Relaxed structures from a DFT study of N on C's site at the Si core of the 90° Shockley partial in SiC (F-43m)

They can include metastable forms and reference structures, such as a clean host or a free molecule. Learned potentials proposed many of the starting structures, and made any amorphous part.

The defect in the dipole's cell (C287NSi288, charge +2, net moment 1 μB), relaxed in r2SCAN:
576
Lattice="15.0888 -15.1411 0.0158 16.9147 15.1411 -0.0209 0 0 12.3218" pbc="T T T"
Si 13.835 -9.777 0.009
C 8.443 -7.881 0.016
C 13.824 -7.883 0.006
Si 15.607 -7.253 0.006
C 15.645 -5.364 0.006
C 20.929 -5.383 0.006
Si 22.702 -4.784 0.023
Si 6.599 -4.701 0.008
Si 12.09 -4.718 0.003
Si 17.433 -4.735 0.004
C 22.754 -2.901 0.024
C 27.846 -2.916 0.006
C 12.189 -2.823 0.005
C 17.538 -2.847 0.002
Si 2.872 -2.203 0.007
Si 14.032 -2.2 0.006
C 2.618 -0.309 0.021
C 14.28 -0.314 0.01
Si 6.047 0.362 0
C 16.273 2.21 0
C 27.27 2.158 0.004
Si 18.079 2.842 -0.005
Si 29.044 2.83 -0.008
Si 12.823 2.901 -0.001
C 18.151 4.733 0.001
C 23.549 4.682 0.028
C 12.864 4.764 0.006
Si 25.351 5.329 0.004
Si 14.63 5.379 0.003
Si 19.95 5.353 0.004
C 9.341 7.244 -0.002
C 14.635 7.255 0.006
C 19.966 7.253 0.001
Si 11.107 7.856 0.02
Si 16.401 7.887 -0.001
Si 21.755 7.883 0.005
C 11.082 9.716 0.047
C 16.363 9.774 -0.005
C 21.731 9.79 -0.006
Si 12.829 10.356 0.005
Si 18.126 10.406 -0.009
C 18.032 12.298 -0.018
Si 10.913 0.499 0.134
Si 23.544 2.755 0.065
Si 24.524 -2.323 0.17
C 25.058 -0.499 0.606
Si 8.802 0.516 1.152
C 26.592 -0.493 1.315
C 13.058 -12.935 1.544
Si 14.816 -12.294 1.547
C 14.742 -10.407 1.546
C 20.037 -10.372 1.53
Si 16.505 -9.769 1.546
C 11.13 -7.886 1.547
C 16.494 -7.886 1.544
C 21.778 -7.882 1.54
Si 12.929 -7.255 1.548
Si 18.263 -7.252 1.543
C 12.966 -5.352 1.549
C 18.294 -5.373 1.543
C 7.548 -5.297 1.544
Si 20.068 -4.753 1.546
Si 9.365 -4.665 1.51
Si 14.772 -4.731 1.547
C 20.15 -2.871 1.54
C 14.877 -2.838 1.55
C 9.4 -2.724 1.455
Si 11.331 -2.158 1.531
Si 16.697 -2.206 1.541
C 22.171 -0.382 1.489
C 16.931 -0.32 1.528
Si 18.76 0.31 1.499
Si 30.173 0.312 1.509
C 3.268 2.229 1.528
C 13.637 2.22 1.542
C 18.958 2.198 1.529
C 8.447 2.323 1.462
Si 20.794 2.803 1.533
Si 4.982 2.909 1.505
Si 15.424 2.851 1.541
Si 10.203 2.956 1.523
C 15.492 4.736 1.543
C 20.845 4.709 1.542
C 26.245 4.666 1.538
C 10.219 4.798 1.539
Si 6.7 5.409 1.511
Si 11.993 5.386 1.545
Si 17.275 5.367 1.541
C 17.29 7.259 1.54
C 22.667 7.252 1.548
Si 13.75 7.875 1.547
Si 19.07 7.888 1.539
C 13.715 9.75 1.548
C 19.041 9.786 1.534
Si 15.463 10.395 1.536
Si 20.819 10.423 1.533
C 15.373 12.281 1.522
Si 17.109 12.928 1.521
C 16.894 14.822 1.515
Si 11.131 -9.805 1.551
Si 23.549 -7.288 1.551
Si 7.544 -7.236 1.557
C 23.543 -5.445 1.559
Si 25.293 -4.835 1.625
C 3.825 -2.815 1.551
Si 21.925 -2.272 1.554
Si 26.966 -2.328 1.554
Si 5.606 -2.163 1.56
C 5.335 -0.265 1.59
C 11.726 -0.297 1.598
Si 3.463 0.346 1.55
Si 13.491 0.333 1.565
Si 26.269 2.726 1.551
Si 22.653 5.326 1.567
C 11.989 7.245 1.557
C 25.264 -2.994 1.715
C 24.385 2.107 1.656
Si 23.92 0.232 1.869
C 9.025 -0.266 2.91
Si 8.577 -2.121 3.027
C 29.282 -0.336 3.009
Si 21.34 0.268 3.019
Si 27.402 0.265 2.962
Si 7.592 2.954 3.01
C 7.582 4.798 3.046
C 15.722 -12.926 3.086
Si 17.463 -12.28 3.087
C 12.053 -10.422 3.087
C 17.4 -10.402 3.085
Si 13.834 -9.782 3.086
Si 19.149 -9.757 3.08
C 8.442 -7.883 3.095
C 13.825 -7.888 3.086
C 19.136 -7.891 3.083
Si 15.608 -7.256 3.085
Si 20.897 -7.27 3.081
Si 10.236 -7.234 3.083
C 15.647 -5.368 3.085
C 20.905 -5.417 3.086
C 10.255 -5.301 3.071
Si 22.671 -4.843 3.092
Si 6.649 -4.653 3.091
Si 12.081 -4.707 3.088
Si 17.433 -4.737 3.084
C 22.677 -3.019 3.09
C 17.535 -2.851 3.081
C 27.85 -2.902 3.101
C 12.16 -2.805 3.098
C 6.642 -2.678 3.087
Si 2.868 -2.204 3.085
Si 14.024 -2.194 3.092
Si 19.327 -2.224 3.078
C 2.636 -0.307 3.082
C 14.286 -0.309 3.112
C 19.545 -0.337 3.057
Si 0.821 0.324 3.067
Si 16.103 0.323 3.086
Si 10.855 0.365 3.099
C 11.005 2.244 3.063
C 16.279 2.211 3.079
C 21.658 2.156 3.096
C 27.247 2.164 3.063
C 5.839 2.335 3.062
Si 18.085 2.84 3.074
Si 29.035 2.819 3.059
Si 12.791 2.861 3.078
C 12.844 4.737 3.085
C 18.157 4.734 3.078
C 23.546 4.681 3.128
Si 25.351 5.326 3.086
Si 9.347 5.407 3.074
Si 14.62 5.365 3.083
Si 19.956 5.355 3.082
C 14.629 7.245 3.085
C 9.339 7.254 3.083
C 19.976 7.263 3.079
Si 11.11 7.851 3.102
Si 16.397 7.882 3.08
Si 21.77 7.898 3.084
C 11.092 9.701 3.129
C 16.361 9.771 3.076
C 21.761 9.827 3.074
Si 12.828 10.36 3.094
Si 18.124 10.404 3.072
C 18.03 12.297 3.062
Si 14.466 12.917 3.054
Si 5.964 0.501 3.16
Si 23.533 2.756 3.185
Si 24.357 -2.346 3.267
C 23.844 -0.514 3.732
Si 8.167 0.525 4.331
C 22.304 -0.502 4.405
C 26.735 -0.38 4.546
C 13.045 -12.938 4.621
Si 14.811 -12.299 4.626
C 14.739 -10.41 4.628
C 20.038 -10.368 4.629
Si 11.149 -9.782 4.628
Si 16.503 -9.772 4.626
C 11.14 -7.873 4.622
C 16.491 -7.889 4.626
C 21.78 -7.88 4.622
Si 18.26 -7.256 4.623
Si 23.55 -7.278 4.638
Si 7.543 -7.238 4.637
Si 12.935 -7.249 4.624
C 12.971 -5.352 4.622
C 18.289 -5.38 4.626
C 23.545 -5.428 4.645
C 7.548 -5.301 4.633
Si 20.062 -4.766 4.624
Si 9.363 -4.671 4.623
Si 14.776 -4.731 4.624
C 20.136 -2.894 4.622
C 3.815 -2.826 4.621
C 14.883 -2.842 4.624
C 9.396 -2.732 4.62
Si 21.907 -2.328 4.612
Si 26.96 -2.271 4.631
Si 5.588 -2.168 4.623
Si 16.699 -2.206 4.621
C 16.934 -0.321 4.621
Si 3.426 0.347 4.629
Si 13.437 0.343 4.647
Si 18.741 0.314 4.603
Si 30.153 0.31 4.568
C 3.266 2.232 4.617
C 13.627 2.223 4.623
C 18.946 2.204 4.617
C 8.435 2.324 4.563
Si 15.422 2.849 4.619
Si 20.775 2.818 4.621
Si 26.34 2.806 4.636
Si 4.983 2.915 4.624
Si 10.204 2.917 4.604
C 15.49 4.735 4.622
C 20.838 4.719 4.627
C 26.28 4.712 4.621
C 10.214 4.772 4.612
Si 22.646 5.337 4.648
Si 6.703 5.409 4.594
Si 11.988 5.377 4.627
Si 17.275 5.365 4.619
C 11.987 7.238 4.639
C 17.289 7.256 4.62
C 22.664 7.258 4.63
Si 13.75 7.87 4.627
Si 19.07 7.884 4.619
C 13.718 9.743 4.627
C 19.039 9.782 4.612
Si 15.463 10.396 4.615
Si 20.816 10.416 4.612
C 15.373 12.287 4.601
Si 17.111 12.93 4.599
C 16.896 14.825 4.58
Si 25.303 -4.824 4.684
C 25.279 -2.974 4.74
Si 11.293 -2.159 4.652
C 5.217 -0.284 4.664
C 11.555 -0.268 4.694
C 24.559 2.142 4.74
Si 24.988 0.259 4.953
C 7.818 -0.288 5.992
Si 21.513 0.259 6.048
Si 8.325 -2.155 6.103
C 19.631 -0.339 6.103
C 29.364 -0.339 6.123
Si 27.567 0.264 6.079
C 21.689 2.157 6.137
Si 7.589 2.951 6.113
C 7.58 4.794 6.131
C 18.037 12.302 6.143
Si 14.471 12.907 6.141
C 15.722 -12.927 6.171
Si 17.463 -12.28 6.171
C 12.056 -10.414 6.17
C 17.401 -10.4 6.169
Si 13.835 -9.777 6.169
Si 19.149 -9.745 6.161
C 8.443 -7.881 6.177
C 13.824 -7.883 6.167
C 19.143 -7.877 6.167
Si 15.607 -7.253 6.166
Si 20.909 -7.251 6.162
Si 10.241 -7.243 6.164
C 15.645 -5.364 6.167
C 20.929 -5.383 6.168
C 10.271 -5.327 6.151
Si 22.702 -4.784 6.184
Si 6.6 -4.703 6.173
Si 12.09 -4.718 6.162
Si 17.433 -4.735 6.164
C 22.753 -2.901 6.185
C 27.847 -2.916 6.167
C 6.526 -2.801 6.169
C 12.191 -2.823 6.161
C 17.538 -2.847 6.162
Si 2.88 -2.202 6.168
Si 14.034 -2.199 6.164
Si 19.337 -2.221 6.153
C 2.642 -0.306 6.18
C 14.285 -0.314 6.164
Si 0.814 0.323 6.156
Si 16.092 0.323 6.152
Si 6.057 0.366 6.188
C 16.274 2.211 6.159
C 27.271 2.158 6.165
C 5.88 2.257 6.165
C 11.06 2.348 6.16
Si 18.08 2.842 6.156
Si 23.544 2.755 6.225
Si 29.044 2.83 6.152
Si 12.824 2.903 6.165
C 18.152 4.733 6.162
C 23.549 4.682 6.189
C 12.864 4.765 6.168
Si 25.351 5.329 6.164
Si 9.349 5.397 6.15
Si 14.631 5.38 6.165
Si 19.95 5.353 6.165
C 9.341 7.244 6.159
C 14.636 7.256 6.167
C 19.967 7.254 6.162
Si 11.107 7.856 6.181
Si 16.402 7.888 6.16
Si 21.755 7.883 6.167
C 11.082 9.716 6.208
C 16.365 9.776 6.156
C 21.732 9.791 6.156
Si 12.829 10.357 6.166
Si 18.129 10.408 6.153
Si 24.524 -2.323 6.331
Si 10.919 0.504 6.298
C 25.058 -0.499 6.767
Si 8.814 0.502 7.346
C 26.592 -0.493 7.476
C 9.41 -2.732 7.614
C 8.426 2.313 7.641
C 13.057 -12.935 7.704
Si 14.813 -12.293 7.708
C 14.74 -10.406 7.707
C 20.041 -10.381 7.705
Si 11.13 -9.805 7.711
Si 16.502 -9.767 7.706
C 11.13 -7.886 7.707
C 16.493 -7.885 7.706
C 21.777 -7.883 7.7
Si 12.929 -7.254 7.708
Si 23.548 -7.289 7.711
Si 7.544 -7.236 7.719
Si 18.261 -7.25 7.705
C 12.966 -5.352 7.708
C 18.293 -5.372 7.705
C 23.543 -5.445 7.721
C 7.55 -5.297 7.708
Si 20.068 -4.752 7.707
Si 9.368 -4.668 7.671
Si 14.772 -4.73 7.707
C 20.149 -2.87 7.701
C 3.83 -2.807 7.715
C 14.877 -2.837 7.709
Si 21.925 -2.271 7.715
Si 26.966 -2.329 7.715
Si 11.339 -2.157 7.689
Si 16.697 -2.205 7.701
Si 5.611 -2.147 7.733
C 22.171 -0.382 7.65
C 16.932 -0.319 7.688
Si 3.472 0.34 7.725
Si 13.5 0.33 7.721
Si 18.76 0.311 7.659
Si 30.174 0.312 7.667
C 3.281 2.228 7.709
C 13.642 2.22 7.703
C 18.958 2.199 7.689
Si 26.269 2.726 7.712
Si 20.795 2.803 7.694
Si 4.974 2.913 7.665
Si 15.426 2.851 7.702
Si 10.2 2.952 7.695
C 15.494 4.737 7.704
C 20.846 4.709 7.703
C 26.245 4.666 7.699
C 10.215 4.794 7.702
Si 22.654 5.326 7.728
Si 6.7 5.412 7.667
Si 11.991 5.384 7.708
Si 17.276 5.368 7.702
C 11.987 7.243 7.718
C 17.291 7.26 7.702
C 22.667 7.252 7.709
Si 13.749 7.874 7.708
Si 19.072 7.889 7.701
C 13.714 9.75 7.709
C 19.043 9.789 7.696
Si 15.463 10.395 7.696
Si 20.822 10.428 7.695
C 15.373 12.281 7.683
Si 17.11 12.927 7.681
C 16.896 14.821 7.671
Si 25.293 -4.836 7.786
C 11.747 -0.299 7.752
C 5.335 -0.232 7.78
C 24.385 2.107 7.817
C 25.264 -2.995 7.876
Si 23.92 0.232 8.03
C 9.09 -0.277 9.063
Si 27.401 0.265 9.122
C 15.718 -12.927 9.247
C 12.052 -10.422 9.248
C 17.395 -10.401 9.246
Si 13.832 -9.781 9.247
Si 19.142 -9.753 9.241
C 13.824 -7.887 9.247
C 19.134 -7.891 9.244
Si 15.606 -7.255 9.246
Si 20.896 -7.269 9.242
Si 10.236 -7.234 9.245
C 15.645 -5.366 9.246
C 20.904 -5.417 9.246
C 10.257 -5.302 9.233
Si 12.081 -4.707 9.248
Si 17.432 -4.735 9.245
C 17.534 -2.849 9.242
Si 2.863 -2.204 9.246
Si 19.326 -2.224 9.239
Si 8.603 -2.112 9.187
C 2.619 -0.309 9.241
C 19.544 -0.336 9.218
C 29.282 -0.337 9.168
Si 0.815 0.321 9.227
Si 16.103 0.324 9.247
Si 21.34 0.268 9.18
C 11.009 2.237 9.224
C 16.282 2.211 9.24
C 27.246 2.164 9.224
N 5.827 2.356 9.23
Si 18.087 2.841 9.234
Si 29.032 2.819 9.219
Si 12.792 2.857 9.239
Si 7.596 2.958 9.18
C 12.844 4.735 9.245
C 18.158 4.735 9.239
C 7.564 4.789 9.205
Si 25.352 5.325 9.247
Si 9.345 5.401 9.237
Si 14.62 5.364 9.244
Si 19.957 5.356 9.243
C 9.333 7.248 9.244
C 14.628 7.244 9.246
C 19.977 7.265 9.24
Si 16.397 7.882 9.241
Si 21.771 7.901 9.245
C 16.36 9.77 9.237
C 21.764 9.831 9.235
Si 18.123 10.403 9.233
C 18.026 12.295 9.223
Si 14.465 12.915 9.215
Si 17.453 -12.277 9.251
C 8.442 -7.884 9.256
Si 22.671 -4.843 9.253
Si 6.652 -4.646 9.254
C 22.676 -3.02 9.251
C 27.849 -2.904 9.262
C 12.162 -2.805 9.258
C 6.649 -2.662 9.251
Si 14.025 -2.193 9.253
C 14.289 -0.309 9.273
Si 10.868 0.347 9.258
C 21.657 2.156 9.257
Si 23.533 2.756 9.346
C 23.546 4.681 9.289
Si 11.108 7.848 9.264
C 11.09 9.698 9.29
Si 12.827 10.358 9.255
Si 24.357 -2.347 9.428
Si 6.025 0.491 9.371
C 23.844 -0.514 9.893
Si 8.115 0.521 10.411
C 22.304 -0.502 10.566
C 26.736 -0.381 10.707
Si 30.15 0.309 10.729
C 8.422 2.331 10.707
C 16.89 14.823 10.74
C 13.041 -12.939 10.781
Si 14.805 -12.299 10.786
C 14.736 -10.41 10.788
C 20.039 -10.378 10.777
Si 11.149 -9.782 10.79
Si 16.499 -9.77 10.787
C 11.14 -7.872 10.784
C 16.489 -7.888 10.787
C 21.778 -7.881 10.782
Si 18.258 -7.254 10.784
Si 23.549 -7.279 10.8
Si 7.543 -7.237 10.797
Si 12.934 -7.249 10.786
C 12.971 -5.351 10.784
C 18.288 -5.378 10.786
C 23.544 -5.429 10.806
C 7.549 -5.3 10.792
Si 20.061 -4.766 10.785
Si 25.302 -4.824 10.845
Si 9.365 -4.669 10.785
Si 14.775 -4.73 10.786
C 20.135 -2.894 10.782
C 3.81 -2.826 10.781
C 14.882 -2.841 10.787
C 9.402 -2.735 10.783
Si 21.907 -2.328 10.773
Si 26.96 -2.272 10.792
Si 5.575 -2.152 10.781
Si 11.297 -2.159 10.814
Si 16.698 -2.206 10.784
C 5.162 -0.263 10.821
C 16.932 -0.32 10.784
Si 3.407 0.329 10.795
Si 13.437 0.341 10.81
Si 18.74 0.315 10.765
C 3.27 2.227 10.763
C 13.631 2.221 10.783
C 18.946 2.204 10.779
Si 15.423 2.848 10.779
Si 20.775 2.818 10.782
Si 26.34 2.806 10.797
Si 4.966 2.918 10.794
Si 10.197 2.911 10.758
C 15.491 4.734 10.783
C 20.839 4.719 10.788
C 26.28 4.711 10.782
C 10.212 4.769 10.771
Si 22.647 5.338 10.809
Si 6.702 5.41 10.761
Si 11.987 5.374 10.788
Si 17.275 5.365 10.78
C 11.986 7.236 10.799
C 17.289 7.256 10.78
C 22.664 7.259 10.79
Si 13.749 7.868 10.788
Si 19.07 7.884 10.78
C 13.716 9.741 10.788
C 19.038 9.781 10.773
Si 15.462 10.395 10.776
Si 20.815 10.418 10.773
C 15.37 12.285 10.761
Si 17.108 12.928 10.76
C 25.279 -2.974 10.9
C 11.569 -0.271 10.858
C 24.559 2.141 10.901
Si 24.989 0.259 11.114
C 7.816 -0.278 12.112
Si 21.513 0.259 12.209
Si 27.567 0.263 12.241
C 15.718 -12.928 12.324
Si 17.458 -12.281 12.328
C 12.056 -10.414 12.331
C 17.399 -10.4 12.325
Si 19.147 -9.745 12.324
C 19.142 -7.877 12.321
Si 20.908 -7.251 12.325
Si 10.24 -7.243 12.326
C 10.27 -5.326 12.314
C 6.524 -2.799 12.322
Si 19.337 -2.221 12.315
Si 8.321 -2.144 12.253
C 19.631 -0.339 12.264
C 29.363 -0.339 12.285
Si 0.805 0.321 12.319
Si 16.089 0.323 12.317
C 21.689 2.157 12.299
C 5.88 2.256 12.282
C 11.061 2.344 12.314
Si 7.59 2.95 12.267
C 7.58 4.795 12.291
Si 9.349 5.396 12.311
Si 14.471 12.907 12.303
